{"compound": "Nb5V", "space_group": "C2/m, No. 12", "system": "(1 1 0) surface plane, 12.2 Å slab", "method": "r2SCAN", "⟨d_NN⟩ [angstrom]": 2.656, "slab thickness between the outermost nuclei [angstrom]": 10.93, "closest atom–atom distance [angstrom]": 2.596}
{"compound": "RhNi4Cu15", "space_group": "P4/mmm, No. 123", "system": "Fe incorporated on the Ni sublattice (site 2 of 2), 25% Fe doping", "method": "PBEsol", "DOS near E_F (about ±0.4 eV) [states/eV per atom]": 0.798, "spin polarisation in the vicinity of the Fermi level [%]": -19.15, "total magnetization of the cell [μB]": 2.84, "largest on-site spin moment [μB]": 2.716}
{"compound": "Mg8Pd2Sn3", "space_group": "Cmmm, No. 65", "system": "(1 0 0) surface plane, 4.3 Å slab", "method": "HSE06", "work function φ [eV]": 3.56}
{"compound": "ordered Hg0.5Zn0.5S0.25Te0.75", "space_group": "Cm, No. 8", "system": "(0 1 0) surface plane, 10.8 Å slab", "method": "r2SCAN", "conduction band minimum below the vacuum level [eV]": 4.21}
{"compound": "Heusler TiCu2Al", "method": "r²SCAN+rVV10", "DOS near E_F (about ±0.4 eV) [states/eV per atom]": 0.402}
{"compound": "La2Pd4GeAs3", "space_group": "P-4m2, No. 115", "system": "neutral As self-interstitial, 30-atom supercell", "method": "r²SCAN+SOC", "DOS near E_F (about ±0.4 eV) [states/eV per atom]": 0.389}
{"compound": "CsTlTe", "space_group": "P3m1, No. 156", "system": "(11-20) surface plane, 7.5 Å slab", "method": "HISS+SOC", "calculated direct band gap [eV]": 1.616}
{"compound": "IrPtNi2Al4", "space_group": "Cm, No. 8", "system": "Cu incorporated on the Ni sublattice (next to 8 Al, 4 Ir, 1 Ni and 1 Pt), site fraction 1/8", "method": "SCAN+rVV10", "DOS near E_F (about ±0.4 eV) [states/eV per atom]": 0.394}
{"compound": "HfZrTi2Cu4Si8", "space_group": "I4mm", "method": "r2SCAN", "cell volume per atom [Å³ per atom]": 14.4}
{"compound": "Ir4Co5", "space_group": "I4/mmm", "system": "(100) surface, 7.7 Å film", "method": "PET-OMat-S (machine-learned potential)", "E_surf [J/m^2]": 2.77}
{"compound": "Hf3Ti2Sb3", "space_group": "P63/mcm, No. 193", "system": "Nb incorporated on the Ti sublattice, 25% Nb doping", "method": "PBEsol", "DOS near E_F (about ±0.4 eV) [states/eV per atom]": 0.830}
{"compound": "Fe5GaAl2", "space_group": "I4/mmm, No. 139", "system": "neutral Al vacancy, 32 atoms per supercell, pure elements as reference", "method": "PET-OMat-S (machine-learned potential)", "E_f [eV]": 2.25}
{"compound": "ordered NbW0.5Mo0.5Se4", "space_group": "P-6m2, No. 187", "system": "Bi incorporated on the Nb sublattice, site fraction 1/6", "method": "HSE06+D3(BJ)", "DOS near E_F (about ±0.4 eV) [states/eV per atom]": 0.267}
{"compound": "LiB6C", "space_group": "Amm2, No. 38", "system": "Mg incorporated on the Li sublattice, site fraction 1/8", "method": "LDA", "remark": "doubtful", "total magnetization of the cell [μB]": 0.000, "largest on-site spin moment [μB]": 0.000}
{"compound": "ordered AuCuAl1.5In0.5Te4", "space_group": "C2, No. 5", "method": "r2SCAN", "electron effective mass m* [m_e]": 0.09}
{"compound": "Ir2Co", "space_group": "C2/m", "system": "(100) surface, 14.0 Å film", "method": "SOGGA", "calculated band gap E_g [eV]": 0.00}
{"compound": "Nb8Ir", "space_group": "Fmmm, No. 69", "method": "PBEsol", "K_0 [GPa]": 206}
{"compound": "Ga7N3As4", "space_group": "R3, No. 146", "system": "neutral Ga vacancy (site 1 of 3), 42 atoms per supercell, pure elements as reference", "method": "MACE-MPA-0+D3(BJ) (machine-learned potential)", "E_f [eV]": 1.74}
{"compound": "Y2PdGa", "space_group": "P21/m, No. 11", "system": "Cu incorporated on the Pd sublattice, site fraction 1/8", "method": "PBEsol", "ΔE_sub [eV]": 1.32}
{"compound": "Pt2Pd4In", "space_group": "C2/m, No. 12", "system": "(1 0 0) surface plane, 8.6 Å slab", "method": "mBEEF", "work function φ [eV]": 4.89}
{"compound": "WTaAs3", "space_group": "C2/m, No. 12", "method": "PBEsol", "DOS near E_F (about ±0.2 eV) [states/eV per atom]": 0.420}
{"compound": "Pt6Ni2Al", "system": "(001)-cut slab, ~8 Å thick, indexed on the ordered crystal's axes, outermost Pt replaced by Pd", "method": "PBEsol", "net magnetization [Bohr magnetons per atom]": 0.14}
{"compound": "Cu6Zn5Al", "space_group": "Cmmm, No. 65", "method": "PBEsol", "elastic-constant Debye temperature T_D [K]": 347.4}
{"compound": "BaHfN2", "space_group": "P4/nmm, No. 129", "system": "Ti incorporated on the Hf sublattice, site fraction 1/8", "method": "r2SCAN", "remark": "doubtful", "ΔE_sub [eV]": 0.32}